Simulation summary

We ran DFT (PBEsol) on Na2PtH4 (sodium platinum hydride) in I4/mmm, No. 139 ((100) biaxial strain, ε = +1.5%) (remark: doubtful) and found that its hole mass (harmonic mean over directions) is 2.154 m_e. We ran DFT (PBE) on Sc2InN3 (scandium indium nitride) in P-3m1, No. 164 (applied [0001]–[1-100] shear of +2.4%) and found that its hole mass (harmonic mean over directions) is 0.416 m_e, its energy relative to the unstrained cell is 2.339 meV/atom and its shear stress is 2.601 GPa. We ran DFT (PBE) on Li6SiMoO8 in Pm, No. 6 (remark: doubtful) and found that its hole mass (harmonic mean over directions) is 6.088 m_e. We ran DFT (PBEsol) on a two-dimensional crystal of GaIn3Te2Se2 (in-plane uniaxial ε = +1%, ⊥ shortest lattice translation) and found that its hole mass (harmonic mean over directions) is 0.233 m_e, its energy relative to the unstrained cell is 0.370 meV/atom and its uniaxial stress, positive in tension is 0.467 N/m. When SnHfSrPbO6 in Pmmm, No. 47 (same cell size and shape as BaSrHfSnO6) is calculated with r2SCAN+rVV10 (remark: doubtful), the hole mass (harmonic mean over directions) is 0.637 m_e. When Ag2TaNbO6 (silver tantalum niobium oxide) in R3, No. 146 is calculated with DFT (PBE), the hole mass (harmonic mean over directions) is 1.749 m_e. When Sc3In3AlN7 (scandium indium aluminum nitride) in Cm, No. 8 ((001) biaxial strain, ε = +3%) is calculated with mBJ, the hole mass (harmonic mean over directions) is 0.893 m_e. When GeSiO4 in F-43m, No. 216 is calculated with PW91 (remark: doubtful), the hole mass (harmonic mean over directions) is 1.964 m_e. When Mg2CdZnO4 (magnesium cadmium zinc oxide) in R-3m, No. 166 is calculated with mBJ, the hole mass (harmonic mean over directions) is 1.587 m_e. Experimentally, unstrained TiO2 (anatase, I41/amd) has a hole mass of 0.8 m_e (298 K). When brookite (TiO2) ((010) biaxial strain, ε = +1.6%) is calculated with GFN1-xTB (tight binding), the hole mass (harmonic mean over directions) is 3.824 m_e, the energy relative to the unstrained cell is 3.659 meV/atom and the mean in-plane stress, positive in tension is 3.737 GPa. We ran optB88-vdW on MgGeNP in P3m1, No. 156 (-1% strain applied along the [11-20] axis) and found that its hole mass (harmonic mean over directions) is 0.330 m_e. We ran DFT (PBE) on Pb2HfTiO6 (lead hafnium titanium oxide) in Pmm2, No. 25 (+1.6% equibiaxial strain in (001), other strain components zero) (remark: doubtful) and found that its hole mass (harmonic mean over directions) is 0.605 m_e. We ran r2SCAN meta-GGA on Cd3SiGe2N6 in C2/m, No. 12 (remark: doubtful) and found that its hole mass (harmonic mean over directions) is 0.639 m_e. We ran r2SCAN meta-GGA on Ga4PAs3 in Amm2, No. 38 ((001) biaxial strain, ε = +3%) and found that its hole mass (harmonic mean over directions) is 0.114 m_e, its energy relative to the unstrained cell is 15.18 meV/atom and its mean in-plane stress, positive in tension is 3.531 GPa. When GeSi2 in Cm, No. 8 (+1.5% axial strain along [001] at fixed cross-section) is calculated with DFT-LDA, the hole mass (harmonic mean over directions) is 0.163 m_e. We ran DFT (PBEsol) on cubic perovskite MgCsF3 (-1.5% strain applied along the [111] axis) and found that its hole mass (harmonic mean over directions) is 1.202 m_e, its energy relative to the unstrained cell is 1.549 meV/atom and its uniaxial stress, positive in tension is -1.901 GPa.